First-principles data

a 3-layer stack of MoS2 in AbA BcB AbA stacking, sites lettered from the bottom, anions in capitals, doped by two symmetric gates, carriers at 300 K, atoms held fixed / LDA (remark: not checked against measurements; rough if the carriers fill a light pocket) / Fermi level position with respect to the VBM for 3×10¹³ holes/cm²: -92 meV / Fermi level position with respect to the VBM for 1×10¹³ holes/cm²: -20 meV / Fermi level position with respect to the VBM for 0.3×10¹³ holes/cm²: 23 meV / Fermi level relative to the conduction band minimum at an electron density of 0.3×10¹³ cm⁻²: -72 meV / Fermi level relative to the conduction band minimum at an electron density of 1×10¹³ cm⁻²: -39 meV / Fermi level relative to the conduction band minimum at an electron density of 3×10¹³ cm⁻²: -5 meV
Ga substituting for one Mo atom at a depth of 1.1 Å in Si-terminated tetragonal MoSi2(112), Ga does not stay on-site when relaxed / BEEF-vdW on rescaled rev-vdW-DF2 geometries (remark: the same calculation in rev-vdW-DF2 missed its lab check on pure metals) / formation energy of substitutional Ga at the Mo site relative to GaH3(g) − 3/2 H2(g) and Mo(s): 1.28 eV / solute segregation energy (zero at the corresponding site 5.0 Å deep, negative where this site is more stable): -1.15 eV
a free-standing (0001) film of 8 cation layers cut from α (corundum, R-3c) Al2O3, indexed on a 4.8 × 4.8 × 13.0 Å cell, in-plane lattice relaxed, with areas as cut, bare / r2SCAN+rVV10 (remark: the same calculation in HSE06 missed its lab check; the k-mesh can miss a band edge) / ionisation potential from the bulk valence band maximum averaged over the two faces: 6.97 eV
Σ59 (553)[1-10] symmetric tilt grain boundary in fcc Rh / PBEsol + Landauer transport (remark: the same calculation in r2SCAN missed its lab check) / area-normalized resistance: 0.385 fΩ m² / mean electron reflection probability: 46.2 % / Landauer conductance per unit cross-sectional area: 1.199 ×10¹⁵ S/m²
CH3C(ads) on IrAl(110) with Al/Ir termination / optB88-vdW//rev-vdW-DF2 (remark: the same calculation in rev-vdW-DF2 missed its lab check) / formation energy relative to CH4(g) and H2(g): 1.74 eV
OH/H-terminated Si(100)-(2×1) (one of each per dimer, all OH on the same side of the dimer row), surface Si atom (bonded to O and 3 Si; 2.6 Å below the adsorbate-free surface's top heavy atom) beside reacted H2O2 (split into 2 × OH (on Si)), at a coverage of 0.85/nm² / r2SCAN+rVV10 (remark: other products may be lower) / r(Si-O): 1.66 Å / minimum Si–Si bond length: 2.34 Å / longest Si-Si bond distance: 2.40 Å
bare Pt(111), one impact of a neutral 14.3 eV Xe atom, incident at 45° from the normal, on a line that passes 1.53 Å from Pt at the top and 1.54 Å from Pt at the top, slab at 0 K, depths below the host's highest atom, negative above it / r2SCAN molecular dynamics (remark: one trajectory, not a mean) / Ek(projectile) at t = 1.3 fs: 14.36 eV / Ek(projectile) at t = 16.5 fs: 14.40 eV / Ek(projectile) at t = 30.6 fs: 14.42 eV / Ek(projectile) at t = 44.8 fs: 14.32 eV / Ek(projectile) at t = 59 fs: 13.92 eV / Ek(projectile) at t = 73.6 fs: 12.17 eV
a-In–Ga–Zn–O with cation ratio In:Ga:Zn = 4:2:3, In atom (bonded to 5 O at 2.05 to 2.19 Å), defect-free, melt-quenched sample 6 / HSE06 on r2SCAN geometries (remark: such values missed their lab check, which had only other elements; a learned potential made the glass) / quadrupole coupling constant C_Q of ¹¹⁵In: 242 MHz
gaseous dichlorobis(cyclopentadienyl)hafnium (HfCp2Cl2), C atom (bonded to H, 2 C and Hf; one of 10 alike), free molecule / HSE06 ΔSCF on r2SCAN+rVV10 geometries (remark: its lab check passed, but lacked some of these elements) / C 1s ionization potential (IP, relative to vacuum, aligned to one experimental line): 290.62 eV / ΔBE(C 1s) vs. gas-phase CH4 (reference C bonded to 4 H): -0.22 eV
rutile MgF2 [P42/mnm], S substitutional on F (S_F) / HSE06 / nearest-neighbour S–F distance, charge state +5: 1.61 Å / S dopant offset from the lattice site at q = +5: 1.76 Å / nearest-neighbour S–F distance, charge state +4: 1.58 Å / S dopant offset from the lattice site at q = +4: 1.63 Å / nearest-neighbour S–F distance, charge state +3: 1.60 Å / S dopant offset from the lattice site at q = +3: 1.58 Å
gas-phase oxidative addition MoCp2 + Si2H6 → Mo(SiH3)2Cp2 / PW6B95-D3(BJ)//ωB97X-D3(BJ) (remark: the same calculation in ωB97M-V missed its lab check on transition metals' reaction enthalpies) / ΔH_rxn at 298 K: -191.1 kJ mol⁻¹
bare CoSi2(111) slab whose topmost trilayer is Si–Co–Si, F atom (bonded to Si of the surface; one of 3 alike) of reacted SF6 (split into F3S (on Co) and 3 × F (on Si)), at a coverage of 0.91/nm² / PBEsol ΔSCF on r2SCAN+rVV10 geometries (remark: not checked against measurements; other products may be lower) / F 1s XPS chemical shift referenced to F bonded to S in the free SF6 molecule after addition of the adsorbate-free surface's work function: -4.81 eV
Ni(cyclo[C(CHCH3)CHCHCHCH])(EtCp) adsorbed on Si-terminated NiSi2(111) / RPBE//rev-vdW-DF2 (remark: the same calculation in rev-vdW-DF2 missed its lab check) / E_form (ref. Ni(s), CH4(g), H2(g)): 17.44 eV
an O vacancy with added 2 H near the interface of amorphous Al2O3 on amorphous InGa3Zn2O8, 0.7 Å into the amorphous Al2O3 from interface 1 / TASK (remark: one site in one model; shallow levels aren't counted; the passivant doesn't stay bonded at the defect; includes a wider rearrangement of the stack) / energetically favored charge state with the Fermi level at the top of the valence band of amorphous InGa3Zn2O8: 4 e / equilibrium charge state at EF = EC in a-InGa3Zn2O8: 0.00 e
MgO, vacancy-assisted diffusion of substitutional In on Mg sites, path: the lowest for long-range travel, charge -1 / HSE06 (remark: not checked against measurements) / migration energy: 2.32 eV
Heusler Cu2HfAl [Fm-3m] / LAK (remark: not checked against measurements) / ρ₀λ product (constant mean free path approximation): 11.9 ×10⁻¹⁶ Ω m²
gaseous GaH2(OEt), name: ethoxodihydridogallium / binary-encounter-Bethe (BEB) theory on Hartree-Fock orbitals with an ωB97M-V threshold (remark: not checked against measurements) / Maxwellian EII rate coefficient at kT_e = 2 eV: 2.4e-16 m³/s / Maxwellian EII rate coefficient at kT_e = 3 eV: 2e-15 m³/s / Maxwellian EII rate coefficient at kT_e = 5 eV: 1.3e-14 m³/s / Maxwellian EII rate coefficient at kT_e = 10 eV: 7.1e-14 m³/s
gaseous S2Cl2, name: disulfur dichloride / r2SCAN-D4//ωB97X-D3(BJ) (remark: this method's mean absolute error is over its lab check's limit) / vertical ionization potential: 9.68 eV / adiabatic electron affinity Eea: 2.29 eV
AlN, Ni substitutional on Al (Ni_Al), 1×10^20 uncharged defects per cm³, each with 3 unpaired electrons / PBEsol (partly with r2SCAN force constants) + T-matrix and Boltzmann transport (remark: the same calculation in r2SCAN missed its lab check; leaves out scattering by the defect's spin or reorientation) / average defect scattering rate of 2 THz phonons from the force-constant difference alone: 0.096 ns⁻¹ / average defect scattering rate of 3 THz phonons from the force-constant difference alone: 0.48 ns⁻¹ / average defect scattering rate of 4 THz phonons from the force-constant difference alone: 1.6 ns⁻¹ / average defect scattering rate of 6 THz phonons from the force-constant difference alone: 18 ns⁻¹ / average defect scattering rate of 8 THz phonons from the force-constant difference alone: 52 ns⁻¹ / average defect scattering rate of 12 THz phonons from the force-constant difference alone: 45 ns⁻¹
SiO2 on 3C-SiC(001), Si atom (bonded to 4 O at 1.61 to 1.64 Å; 4.0 Å into the amorphous SiO2 from the interface) in a stack / HSE06 (remark: one small model of the interface) / IAO-derived net atomic charge q(Si) in the ground state: 1.85 e
slab model of the tetragonal HfO2 (110) surface (P42/nmc, free-standing, 6 cation layers), 3.6 × 3.6 × 5.2 Å cell setting, bare surfaces, lateral lattice parameters relaxed under symmetry constraints, areas from the unrelaxed slab / r2SCAN on r2SCAN+rVV10 geometries (remark: not checked against measurements) / total energy of the corresponding bulk phase relative to the bulk m-phase (P21/c): 147.5 meV per cation
SiO(a) → O(a) + Si(a) on the Mo5Si3(110) surface terminated by Si / harmonic transition-state theory on optB88-vdW//rev-vdW-DF2 (remark: the same calculation in rev-vdW-DF2 missed its lab check on barriers) / log10 of the forward rate constant in s⁻¹ at 200 °C: 8.2 / log10 of the forward rate constant in s⁻¹ at 300 °C: 9.0 / log10 of the forward rate constant in s⁻¹ at 400 °C: 9.6 / log10 of the backward rate constant in site⁻¹ s⁻¹ at 300 °C and unit coverages: 8.0 / log₁₀ of the surface reaction probability per collision from the gas phase at 300 °C: 0.0
TiSi2 [Fddd], freestanding (001) thin film (t = 0.64 nm), a < b < c setting, 3 atomic layers thick, ordered Cl adlayer on the top surface at 5.1 atoms/nm², T = 300 K, transport along [1-10] / RPBE on rescaled r2SCAN geometries (remark: not checked against measurements) / Sharvin conductance per unit width with EF shifted by -0.2 eV: 3.28 G₀/nm / Sharvin conductance per unit width with EF shifted by -0.1 eV: 4.09 G₀/nm / Sharvin conductance per unit width with EF shifted by +0.1 eV: 5.02 G₀/nm / Sharvin conductance per unit width with EF shifted by +0.2 eV: 5.31 G₀/nm
gas-phase dissociative ionization e⁻ + SbMe2(NCO) → SbMe(NCO)⁺ + CH3 + 2 e⁻ / ωB97M-V//ωB97X-D3(BJ) (remark: not checked against measurements) / 0 K thermochemical threshold energy: 10.29 eV